## Cu$_3$AgIr [Cm, monoclinic]
DFT (LDA) results
volume: 12.7 A^3/atom

## bismuth trifluoride [Cmcm, orthorhombic]
vdW-DF-C09 results
frequency of the lowest Γ-point optical mode (negative values denote imaginary frequencies): 45.48 cm-1

## Ga$_3$AlSi$_2$O$_{10}$ [Pnn2, orthorhombic]
DFT-r2SCAN results
mass density: 4.117 g/cm^3
average nearest-neighbour interatomic distance: 1.715 Å
cell parameter a: 7.957 Å
unit-cell parameter b: 8.069 Å
unit-cell parameter c: 5.684 Å
avg. distance from Al to its 5 NNs: 1.914 Å

## Bi$_2$RbNaTe$_4$ [C2, monoclinic]
DFT-PBEsol results
ΔE$_f$: -0.45 eV/atom

## bismuth oxyselenide [I4/mmm, tetragonal], +2% (100) biaxial strain
PET-OMat-S (machine-learned potential) results
remark: without LO-TO splitting
top zone-centre optical mode: 406 cm-1

## NbAuZn2 [Cmmm]
BEEF-vdW results
volume: 16.5 A^3/atom

## ordered In$_{0.4}$Al$_{0.6}$As [R3m, rhombohedral]
DFT-PBEsol results
remark: without LO-TO splitting
top zone-centre optical mode: 370 cm-1

## AlV$_2$Nb [I4/mmm, tetragonal]
TM results
DOS near E$_F$ (about ±0.4 eV): 0.847 states/eV per atom
alloy formation enthalpy from the P4/mmm parent compounds V$_3$Al and Nb$_3$Al: 51.28 meV per atom

## RhRu$_7$ [Fmm2, orthorhombic]
GFN1-xTB (tight binding) results
volume: 14.1 A^3/atom

## WMoNb$_2$V$_2$P$_6$ [R3, rhombohedral]
DFT-r2SCAN results
ΔE$_f$: -0.84 eV/atom

## TiGe$_2$C$_3$ [P6$_3$mc, hexagonal]
PET-MAD-S 1.6+D3(BJ) (machine-learned potential) results
G$_{Hill}$: 99.11 GPa
modulus of elasticity (Hill average): 246.4 GPa
elastic tensor component C$_{11}$: 332.5 GPa
elastic tensor component C$_{12}$: 87.36 GPa
elastic tensor component C$_{13}$: 61.65 GPa
elastic tensor component C$_{33}$: 352.9 GPa

## ThCu$_2$Br$_6$ [P-31m, trigonal]
HSE06+D3(BJ) results
remark: doubtful: the cell is unstable against strain in DFT
bulk modulus K: 24 GPa